Computed values

According to rev-vdW-DF2, Sn4SSeTe6 in No. 6 has a calculated density of 6.335 g/cm3, a mean nearest-neighbour (NN) spacing of 2.876 angstrom, an a-axis lattice constant of 7.279 angstrom, a b of 4.189 angstrom, a unit-cell parameter c of 11.63 angstrom and a β angle of the conventional unit cell of 92.43 deg.